Calculated properties

With LDA, we obtain for a neutral V_Se center (site 3 of 5) in ordered GaTe0.375Se0.625 (Cm) (32-atom supercell, referenced to the pure elements) (remark: doubtful: it includes the strain energy of another functional's geometry) a defect formation energy of 3.1 eV.

With LDA, we obtain for a (101) slab of AuTa (approximately 12 Å thick, {111} in cubic notation, with niobium replacing the outermost tantalum) a density of states within about 0.2 eV of the Fermi level of 0.796 states/eV per atom.

Calculations on Ag substituting for Rh (next to 8 Pt and 4 Rh) in Rh3Pt4Pd (C2/m) (1 in 12) with r2SCAN+D3(BJ) yield a substitution energy of 0.3 eV.

Calculations on a (100) slab of Al2SrTe4 (ca. 12 Å thick, in the ordered crystal's own setting, outermost Te sites occupied by Se) with WC yield an ionization energy of 5.3 eV.

Calculations on Pb substituting for Si (next to 4 Mn and 1 Si) in MnFeSi4 (P4/mmm) (1 in 36) with r2SCAN yield a density of states within about 0.4 eV of the Fermi level of 0.307 states/eV per atom, a spin polarisation near the Fermi level of -4.63 % and a largest spin moment on one atom of 1.272 μB.

With HISS, we obtain for the NaO (010) surface (Immm) (19.4 Å thick layer) an ionization energy of 5.4 eV.

Calculations on the Ge2Si (101) surface (I41/amd) (7.7 Å film with H-terminated surfaces) with HSE06@PBE yield a calculated smallest direct gap of 2.022 eV.

Calculations on the (110) surface of CoNiCu (P4mm) (3.5 Å film) with r2SCAN yield a calculated band gap of 0.0 eV.

With AM05, we obtain for Nb3AlC (Cmcm) a density of states within about 0.4 eV of the Fermi level of 0.470 states/eV per atom.

Calculations on In3Sc4Se8Tl (R-3m) with GW (G0W0@r2SCAN) yield a calculated band gap of 0.7 eV.

Calculations on the (001) surface of SrAg2GeS4 (I222) (7.6 Å film) with r2SCAN yield a surface energy of 0.4 J/m2.

With PBEsol, we obtain for an Al_B center in B2InO6Sr (R-3) (substituted fraction x = 1/8) a density of states within about 0.4 eV of the Fermi level of 0.479 states/eV per atom.

Calculations on As2GeIn7N6 (P1) (dopants close together) with r2SCAN yield a shortest distance between the two Ge atoms of 3.806 Å.

With PBEsol, we obtain for a neutral Ge_Sn center in Ge3SiSn2 (I-4m2) (30-atom supercell) a density of states within about 0.4 eV of the Fermi level of 0.070 states/eV per atom.

Calculations on AgZnAsO4 (I-4) with MACE-MPA-0+D3(BJ) (machine-learned potential) yield a shear modulus (Hill average) of 17.69 GPa, a Young's modulus (Hill average) of 47.17 GPa, an elastic constant C11 of 75.95 GPa, an elastic constant C12 of 51.10 GPa, an elastic constant C13 of 36.66 GPa and an elastic constant C33 of 47.70 GPa.

With r2SCAN, we obtain for the GaNiPtSc (11-20) surface (P-6m2) (6.2 Å thick layer) a density of states within about 0.2 eV of the Fermi level of 0.688 states/eV per atom.